TM predicts that MnFe3PtCo (Pmm2) (remark: doubtful) has a near-Fermi-level density of states (DOS, window half-width ≈ 0.2 eV) of 0.832 states/eV per atom, a spin polarization P close to the Fermi level of -11.75 % and a maximum local spin moment of 2.609 μB.
r2SCAN meta-GGA predicts that AuNiCo6In4 (P3m1) has a formation energy of 0.15 eV atom⁻¹.
DFT (PBEsol) gives Na6SnS4 (P6_3mc) a volume of 24.5 A^3/atom.
EAM (force field) gives FeCoNi2 (Pmm2) (remark: without LO-TO splitting) a top zone-centre optical mode of 310 cm-1.